Calculated properties

Q: What does PBE0-D3(BJ)//ωB97X-D3(BJ) give for the gas-phase protolysis Ru(acac)2(CO)2 + HCl → Ru(acac)Cl(CO)2 + Hacac (Hacac: acetylacetone (enol), acac: acetylacetonate) (remark: the same calculation in ωB97M-V missed its lab check on transition metals' reaction enthalpies)?
A: The ΔHr(T = 298 K) is 50.1 kJ/mol.

Q: What does r2SCAN-D4//ωB97X-D3(BJ) give for the gas-phase protolysis Pt(CH3)3Cp + HI → Pt(CH3)2CpI + CH4 (remark: the same calculation in ωB97M-V missed its lab check on transition metals' reaction enthalpies)?
A: The ΔHr(T = 298 K) is -115.9 kJ/mol.

Q: What does PBE0-D3(BJ)//ωB97X-D3(BJ) give for the gas-phase proton-transfer reaction Ta(OH)Cl4 + H2O → Ta(OH)2Cl3 + HCl (remark: the same calculation in ωB97M-V missed its lab check on transition metals' reaction enthalpies)?
A: The ΔHr(T = 298 K) is 3.1 kJ/mol.

Q: What does PBE0-D3(BJ)//ωB97X-D3(BJ) give for the gas-phase protolysis Mo(N(CH3)2)4 + HCOOH → Mo(N(CH3)2)3(HCOO) + HN(CH3)2 (remark: the same calculation in ωB97M-V missed its lab check on transition metals' reaction enthalpies)?
A: The ΔHr(T = 298 K) is -42.8 kJ/mol.

Q: What does r2SCAN-D4//ωB97X-D3(BJ) give for the gas-phase protolysis Ti(CH3)2Cp2 + HCOOH → Ti(HCOO)(CH3)2Cp + CpH (remark: the same calculation in ωB97M-V missed its lab check on transition metals' reaction enthalpies)?
A: The ΔHr(T = 298 K) is -11.9 kJ/mol.

Task: estimate the PBE0-D3(BJ)//ωB97X-D3(BJ) result for the gas-phase ligand exchange MoCp2Cl2 + SiH3N(CH3)2 → Mo(N(CH3)2)Cp2Cl + SiH3Cl (remark: not checked against measurements).
Answer: ΔHr(T = 298 K) 52.4 kJ/mol

Task: estimate the PW6B95-D3(BJ)//ωB97X-D3(BJ) result for the gas-phase protolysis Ti(N(CH3)2)3Cp + HI → Ti(N(CH3)2)3I + CpH (remark: the same calculation in ωB97M-V missed its lab check on transition metals' reaction enthalpies).
Answer: ΔHr(T = 298 K) -44.0 kJ/mol

Task: estimate the PW6B95-D3(BJ)//ωB97X-D3(BJ) result for vapor-phase SiHCl insertion into a bond of WOCl4 producing WO(SiHCl2)Cl3 (remark: the same calculation in ωB97M-V missed its lab check on transition metals' reaction enthalpies).
Answer: ΔHr(T = 298 K) -219.6 kJ/mol

Q: What does CCSD(T)//ωB97X-D3(BJ) give for the protolytic ligand substitution of Rh(CH2CHCH2)(CO)2(g) with CH3C(O)OH(g) that produces Rh(CH3C(O)O)(CO)2(g) and releases CH3CHCH2(g) (remark: the same calculation in ωB97M-V missed its lab check on transition metals' reaction enthalpies)?
A: The ΔHr(T = 298 K) is -9.5 kJ/mol.

Task: estimate the PW6B95-D3(BJ)//ωB97X-D3(BJ) result for the gas-phase oxidative addition Rh(acac) + H2S → RhH(acac)(SH) (acac: acetylacetonate) (remark: the same calculation in ωB97M-V missed its lab check on transition metals' reaction enthalpies; a ground state's spin is unsure).
Answer: ΔHr(T = 298 K) -145.1 kJ/mol

Q: What does CCSD(T)//ωB97X-D3(BJ) give for the gas-phase proton-transfer reaction ScBr3 + PH3 → Sc(PH2)Br2 + HBr (remark: the same calculation in ωB97M-V missed its lab check on transition metals' reaction enthalpies)?
A: The ΔHr(T = 298 K) is 159.5 kJ/mol.

Q: What does CCSD(T)//ωB97X-D3(BJ) give for the vapor-phase conversion of SiBr4 and GeH4 into SiHBr3 and GeH3Br by exchange of ligands (remark: not checked against measurements)?
A: The ΔHr(T = 298 K) is 7.3 kJ/mol.

Q: What does CCSD(T)//ωB97X-D3(BJ) give for the gas-phase oxidative addition Ru(CO)3 + PH3 → RuH(PH2)(CO)3 (remark: the same calculation in ωB97M-V missed its lab check on transition metals' reaction enthalpies)?
A: The ΔHr(T = 298 K) is -166.6 kJ/mol.

Q: What does PW6B95-D3(BJ)//ωB97X-D3(BJ) give for the gas-phase ligand exchange IrHF5 + AlH3 → IrH2F4 + AlH2F (remark: not checked against measurements; a species has a lower, rearranged form; strong spin-orbit coupling is left out)?
A: The ΔHr(T = 298 K) is -325.9 kJ/mol.

Q: What does ωB97M-V//ωB97X-D3(BJ) give for the gas-phase addition W((CH3)3CN)2(N(CH3)2)2 + H2O → W((CH3)3CNH)((CH3)3CN)(N(CH3)2)2(OH) (remark: not checked against measurements)?
A: The ΔHr(T = 298 K) is -47.6 kJ/mol, the reaction free energy ΔG at 100 °C and 1 bar is 16.4 kJ/mol, the reaction free energy ΔG at 200 °C and 1 bar is 32.9 kJ/mol, the reaction free energy ΔG at 300 °C and 1 bar is 49.0 kJ/mol and the reaction free energy ΔG at 400 °C and 1 bar is 64.9 kJ/mol.

Task: estimate the CCSD(T)//ωB97X-D3(BJ) result for the vapor-phase conversion of YCl3 and SiH2I2 into YCl2I and SiH2ClI by exchange of ligands (remark: not checked against measurements).
Answer: ΔHr(T = 298 K) -5.8 kJ/mol

Task: estimate the CCSD(T)//ωB97X-D3(BJ) result for the protolytic ligand substitution of Zn(C2H5)2(g) with (CH3)3CNH2(g) that produces Zn((CH3)3CNH)(C2H5)(g) and releases C2H6(g).
Answer: ΔHr(T = 298 K) -54.9 kJ/mol

Task: estimate the CCSD(T)//ωB97X-D3(BJ) result for the vapor-phase conversion of WH(O)Cl3 and BH3 into WH2(O)Cl2 and BH2Cl by exchange of ligands (remark: not checked against measurements).
Answer: ΔHr(T = 298 K) -30.7 kJ/mol

Task: estimate the PW6B95-D3(BJ)//ωB97X-D3(BJ) result for the gas-phase protolysis W(OH)Cl4 + H2O → W(OH)2Cl3 + HCl (remark: the same calculation in ωB97M-V missed its lab check on transition metals' reaction enthalpies; strong spin-orbit coupling is left out).
Answer: ΔHr(T = 298 K) -3.3 kJ/mol

Q: What does r2SCAN-D4//ωB97X-D3(BJ) give for the gas-phase proton-transfer reaction CoCl2 + HCOOH → Co(HCOO)Cl + HCl (remark: the same calculation in ωB97M-V missed its lab check on transition metals' reaction enthalpies)?
A: The ΔHr(T = 298 K) is 8.8 kJ/mol.

Task: estimate the r2SCAN-D4//ωB97X-D3(BJ) result for the gas-phase abstraction Al(C2H5)3 + O → Al(CH3CH)(C2H5)2 + OH.
Answer: ΔHr(T = 298 K) -68.2 kJ/mol

Q: What does r2SCAN-D4//ωB97X-D3(BJ) give for the gas-phase proton-transfer reaction Ta(CH3O)5 + HCl → Ta(CH3O)4Cl + CH3OH (remark: the same calculation in ωB97M-V missed its lab check on transition metals' reaction enthalpies)?
A: The ΔHr(T = 298 K) is -31.1 kJ/mol.

Task: estimate the PW6B95-D3(BJ)//ωB97X-D3(BJ) result for the oxidative addition reaction Co(CH2CHCH2)(CO)2 + CH3CH2I → Co(CH2CHCH2)(C2H5)I(CO)2 in the gas phase (remark: the same calculation in ωB97M-V missed its lab check on transition metals' reaction enthalpies; the path may end in a higher isomer of the product).
Answer: ΔHr(T = 298 K) -39.5 kJ/mol

Q: What does PW6B95-D3(BJ)//ωB97X-D3(BJ) give for the gas-phase protolysis Pt(CH3)3Cp + N2H4 → Pt(NH2NH)(CH3)3 + CpH (remark: the same calculation in ωB97M-V missed its lab check on transition metals' reaction enthalpies)?
A: The ΔHr(T = 298 K) is 138.2 kJ/mol.